formula	symmetry	case	method	remark	result
CuSnO2	P4mm	nanosheet, 3 layers thick	PBE+D3+U+SOC	doubtful	density of electronic states g(E) within roughly 0.2 eV on either side of the Fermi level 0.448 states/eV per atom
Al8Zr2CaSr	Cm	neutral aluminum self-interstitial, relative to the pure elements, supercell of 36 atoms	DFT (PBEsol)	-	formation energy 3.05 eV
Al2GaAs2P(010)	Cm	4.0 Å thick film	MS2	-	E_vac − E_CBM 3.65 eV
PtGe (platinum monogermanide)	-	slab cut parallel to the (010) plane, thickness ~7 Å, Zr replacing the outermost Pt atoms	DFT (PBEsol)	-	⟨d_NN⟩ 2.613 Å; z_max − z_min of the atomic positions 6.583 Å; nearest-neighbour separation between a substitutional atom and the host film 2.742 Å
PdIrSi2(100)	Pmn21	7.0 Å thick film	DFT (PBEsol)	-	work function Φ 4.80 eV
GaInS2	P63mc	nanosheet, 3 layers thick	r²SCAN+D4	doubtful	ionization potential (IP) 6.61 eV
MoTi(010)	Cmmm	11.7 Å thick film	PBE+D2	-	total density of states (TDOS) at E_F 1.169 states/eV per atom
Co2MoVSi2	P-4m2	-	DFT (PBE)	-	largest local spin magnetic moment μ_spin 0.074 Bohr magnetons; E_mix (ref. VCoSi and MoCoSi, both F-43m) -5.028 meV per atom
hcp rhenium	P63/mmc	-	r²SCAN+rVV10	-	density of electronic states g(E) within roughly 0.4 eV on either side of the Fermi level 0.785 states/eV per atom
TiBeCTe(11-20)	R3m	6.7 Å thick film	PET-MAD-S 1.6 (machine-learned potential)	doubtful: the cells may differ in a second way, such as a distortion that only some of them made, so their differences needn't come from the stated change	surface energy σ -0.71 J m⁻²
In2YN3(010)	Immm	4.8 Å thick film	DFT (PBEsol)	-	surface energy σ 0.91 J m⁻²
AlIn2N3	Imm2	-	HSE06@PBE	-	computed widest band gap in the vicinity of the Fermi level 1.570 eV; computed E_gap (HOMO-LUMO) 1.570 eV
Cu (copper)	-	slab cut parallel to the (001) plane, thickness ~11 Å, Al replacing the outermost Cu atoms	DFT (PBE)	-	density of electronic states g(E) within roughly 0.2 eV on either side of the Fermi level 0.444 states/eV per atom
SnPbSi4Ge6	Cm	-	DFT (PBEsol)	-	ΔH_f 0.09 eV/atom
In3GaN2As2	Pm	-	DFT (PBEsol)	-	V/N 19.8 Å³ per atom
cubic dilithium sulfide(111)	-	9.9 Å thick film	DFT (PBEsol)	-	ionization potential (IP) 4.62 eV